Computed values

| formula | symmetry | system | method | remark | result |
|---|---|---|---|---|---|
| amorphous In-Ga-Zn-O (In:Ga:Zn = 1:3:2) | - | In atom (bonded to 6 O at 2.11 to 2.28 Å), undefected host, quenched structure no. 5 | r²SCAN | such values missed their lab check, which had only other elements; a learned potential made the glass | quadrupole coupling C_Q of ¹¹⁵In 116 MHz; field-gradient asymmetry η 0.73 |
| amorphous In-Zn-O with In:Zn = 1:1 | - | O atom (neighbours Zn at 2.02 Å (which has 3 O), Zn at 2.03 Å (5 O), In at 2.06 Å (5 O), In at 2.15 Å (5 O); 2.67 Å from the defect) at an O vacancy (charge 0; the missing O was bonded to 3 In and 1 Zn; nearest metals Zn at 1.8 Å, In at 2.0 Å, In at 2.5 Å, In at 2.7 Å and Zn at 2.8 Å) | LAK ΔSCF on r2SCAN geometries | not checked against measurements; a learned potential made the glass | core-level O 1s binding-energy shift (relative to its element's mean in the defect-free film) 0.20 eV |
| dissociative ionization of gas-phase CrOBr by electron impact to give CrO⁺ + Br + 2e⁻ | - | - | B2GP-PLYP-D3(BJ)//ωB97X-D3(BJ) | not checked against measurements; spin-contaminated | thermochemical threshold energy at 0 K 12.04 eV |
| amorphous phase of Ta2O5 | - | reaction Ta-O + HF → Ta-F + H-O of one molecule with one Ta-O bond, lowest obtained in a survey of bonds of the same type | r2SCAN on r2SCAN+rVV10 geometries | barely checked against measurements; a learned potential made the glass; probably about 0.2 eV too low, to judge by coupled cluster on molecules; the search is unsure in glasses with a metal; the molecule may have easier ways to react; the attacked bond doesn't fully break | transition-state energy (relative to the free gas and the empty glass) -0.20 eV |
| Cu at the coherent Σ3 (112)[1-10] twin STGB of Mo (bcc) | - | substitutional at Mo site, 2.74 solute atoms/nm² | PBEsol + Landauer transport | the same calculation in r2SCAN missed its lab check on pure metals' clean boundaries; may not be converged | specific resistance added to the clean boundary's 0.121 fΩ m²; specific resistance 0.770 fΩ m²; mean electron reflection probability 48.8 %; Landauer conductance per area 0.6340 ×10¹⁵ S/m² |
| the gas-phase dissociative ionization e⁻ + WFCl4 → WFCl3 + Cl⁺ + 2 e⁻ | - | - | B2GP-PLYP-D3(BJ)//ωB97X-D3(BJ) | not checked against measurements | thermochemical threshold energy at 0 K 16.04 eV |
| gaseous GaMe2(OSiH3) | - | name: dimethyl(siloxo)gallium | ωB97M-V//ωB97X-D3(BJ) | - | Ga 4p share of the extra electron's orbital in the relaxed anion 46 %; Ga 4s share of the extra electron's orbital in the relaxed anion 19 %; C 2p share of the extra electron's orbital in the relaxed anion 10 %; H 1s share of the extra electron's orbital in the relaxed anion 6 %; share of the extra electron's orbital in the relaxed anion that lies outside the free atoms' occupied shells 10 %; root-mean-square radius of the extra electron's orbital in the relaxed anion 2.2 Å |
| HCHO(ads) → CH2(ads) + O(ads) on TiN(100) with mixed N/Ti termination | - | - | r2SCAN+rVV10//rev-vdW-DF2 | not checked against measurements | reaction energy (each species adsorbed separately) 0.23 eV |
| planar-constrained hexagonal h-AlN with 16.7% of the cations replaced by Lu | - | unstressed, disorder represented by a single Al40Lu8N48 quasirandom cell | r2SCAN+rVV10 | - | mean Bader charge of Al 2.51 e; mean Bader charge of Lu 1.93 e; mean Bader charge of N -2.42 e |
| bare Ru(0001) | - | reaction Hf(OtBu)4 → Hf(OtBu)3* + OtBu* (Hf(OtBu)4 = tetrakis(tert-butoxo)hafnium) at a full inhibitor layer of aniline (bound by aniline → C6H6N* + ½ H2; 1.9 per nm²), 1.57 nm² cell, gas at 10 Pa | transition-state theory on rev-vdW-DF2//r2SCAN+rVV10 | not checked against measurements; the product can fall back, so it assumes a further step that takes 1 s; with estimated vibrations | log10 of the net rate per site in s⁻¹, ignoring competing reactions (150 °C) -10.7; log10 of the net rate per site in s⁻¹, ignoring competing reactions (250 °C) -12.0; log10 of the net rate per site in s⁻¹, ignoring competing reactions (350 °C) -12.9 |
| reaction of adsorbed cyclopentadienyl to give adsorbed CHCHCHCHCH on the (111) surface of nickel | - | - | optB88-vdW//rev-vdW-DF2 | the same calculation in rev-vdW-DF2 missed its lab check | activation barrier from the adsorbed reactant 0.97 eV |
| wurtzite AlN with Ca on 25% of the cation sites and Ge on 25% of the cation sites | - | stress-free, one quasi-random Al24Ca12Ge12N48 cell, single domain | r2SCAN+rVV10 | - | clamped-ion piezoelectric constant e33 -0.52 C/m²; internal-strain part of the piezoelectric constant e33 1.88 C/m²; clamped-ion elastic constant C33 375 GPa |
| CuAu-ordered Ga0.5Al0.5As | - | Ir substituting for Al, chemically ordered alloy | HSE | spin-orbit coupling matters here, and is left out; less sure for a partly filled d or f shell; a lower state may be missing | transition level above valence band (+1/0) 0.66 eV; transition level below conduction band (+1/0) 1.19 eV; transition level above valence band (0/-1) 1.01 eV; transition level below conduction band (0/-1) 0.84 eV |
| Si(100)-(2×1):H with H–Si–Si–H dimers | - | C atom (in C7H7O; bonded to 2 H, O and C) of reacted benzaldehyde (turned into C7H7O (with H from the slab, on Si)), θ = 0.85 nm⁻² | r2SCAN ΔSCF on r2SCAN+rVV10 geometries | not checked against measurements; other products may be lower | core-level C 1s binding-energy shift (relative to C bonded to H, O and C in gaseous benzaldehyde) -2.04 eV; initial-state part of the C 1s shift (relative to C bonded to H, O and C in gaseous benzaldehyde) -0.47 eV; final-state (screening) part of the C 1s shift (relative to C bonded to H, O and C in gaseous benzaldehyde) -1.57 eV |
| electron-attachment-induced fragmentation of an isolated Ga(O2CH)2 molecule into isomerized Ga(O2CH)⁻ and O2CH | - | - | CCSD(T)//ωB97X-D3(BJ) | not checked against measurements | thermochemical threshold energy at 0 K 2.38 eV |
| gas-phase reaction ZnH(OEt) → ZnH + OEt | - | - | ωB97M-V//PBE0-D3(BJ) | not checked against measurements; unsure, as CCSD(T) disagrees | bond dissociation enthalpy at 298 K 359.7 kJ/mol; Gibbs energy of reaction at 298 K and 1 bar 314 kJ/mol; Gibbs energy of reaction at 500 K and 1 bar 282 kJ/mol; Gibbs energy of reaction at 700 K and 1 bar 249 kJ/mol |
| bare amorphous InGaZnO4 | - | recoil ejection of O from the surface, kick along the outward normal to the O atom, which has 1 O-In and 1 O-Ga bonds to the surface and is outermost, 1.16 nm² cell at 0 K | r2SCAN+rVV10 on r2SCAN geometries | not checked against measurements; a learned potential made the glass | frozen-atom removal energy (to take neutral O far away with every atom frozen) 5.62 eV |
| gaseous SiF3(NHMe2) | - | name: (dimethylamine)trifluorosilicon | ωB97M-V//ωB97X-D3(BJ) | not checked against measurements | adiabatic ionization energy 4.96 eV |
| β-Si3N4(0001) with NH2 and NH coverages of 6.0 and 6.0 nm⁻² | - | band of the wag of NH2 bonded to Hf and Si (one mode per cell) at the reacting site after the step N-H* + Hf(NEtMe)4 → N-Hf(NEtMe)3* + HNEtMe, computational cell 1.5 nm² in area | r2SCAN+rVV10 | such values missed their lab check in r2SCAN+rVV10; the product may have lower forms | harmonic wavenumber 834 cm-1 |
| single O adatom on the W(110) surface | - | - | r2SCAN+rVV10 | this method missed its lab check on barriers | hopping diffusion barrier in the easiest direction 0.589 eV |
| gas-phase dissociative electron attachment e⁻ + HfMeCl → HfMe⁻ + Cl | - | - | B2GP-PLYP-D3(BJ)//ωB97X-D3(BJ) | not checked against measurements | thermochemical threshold energy at 0 K 5.18 eV |
| ZB gallium monoarsenide | - | Al in an interstitial position, lowest-energy structure on the migration pathway | HSE | a rival form or path lies close; the same calculation in r2SCAN missed its lab check | lowest principal value of the elastic dipole (positive if it expands the crystal) (charge +1, Fermi level at the valence band top) 8.1 eV; middle principal value of the elastic dipole (positive if it expands the crystal) (charge +1, Fermi level at the valence band top) 9.6 eV; highest principal value of the elastic dipole (positive if it expands the crystal) (charge +1, Fermi level at the valence band top) 9.6 eV |
| hexagonal Pd2Si (dipalladium silicide) | P-62m, hexagonal | native Pd interstitial | r²SCAN | this method missed its lab check on diffusion in compounds; the crystal distorts easily, so it may depend on the cell | migration barrier (in the basal plane) 0.19 eV; activation energy of diffusion, formation plus migration (in the basal plane, stoichiometric crystal at 300 °C) 0.96 eV; migration barrier (along c) 1.30 eV; activation energy of diffusion, formation plus migration (along c, stoichiometric crystal at 300 °C) 2.07 eV |
| Nb(110) with its terrace covered by 3.3 Br per nm² | - | etch step *NbBr4 + *Br → NbBr5(g) (the Nb is an adatom, and takes Br from the terrace), periodic surface cell, 1.23 nm² in area | rev-vdW-DF2//r2SCAN+rVV10 | not checked against measurements; its electronic state is in doubt | reaction energy (to the adsorbed product in its lowest form found) 0.70 eV; desorption energy of the gaseous product (from its lowest adsorbed form found) 6.25 eV |